Q: What does r²SCAN give for one nitrogen atom captured by a single vacancy in hexagonal Os in P6<sub>3</sub>/mmc (remark: not checked against measurements)?
A: The log10 of the vacancy concentration per host atom required to trap 50% of the N at 100 °C is -30.3, the log10 of the vacancy concentration per host atom required to trap 50% of the N at 400 °C is -17.0 and the log10 of the vacancy concentration per host atom required to trap 50% of the N at 800 °C is -10.8.